First-principles data

Formula  Space group  System  Theory  Result
trigonal Ca2BaO3  P-3m1, trigonal  -  r2SCAN  bulk elastic modulus 98 GPa
Ba12Cu10Zr11O39  P-42m  (001) surface  r2SCAN  E_surf 1.17 J/m^2